At the N12 level, La4SbSe2S (space group Fmmm, #69) (remark: doubtful: it includes the strain energy of another functional's geometry) shows a formation energy of -1.7 eV/atom. At the DFT-PBEsol level, zirconium titanium cobalt selenide (Zr3Ti3CoSe2) (space group P-62m, #189) shows a formation energy of -0.8 eV/atom. According to DFT (LDA), PdIn4 (space group P4/nbm) (remark: doubtful: it includes the strain energy of another functional's geometry) has a formation energy of -0.2 eV/atom. According to r2SCAN+rVV10, a sheet of CrSb3S8 (space group R-3m) (1 layer) has a formation energy of -0.4 eV/atom.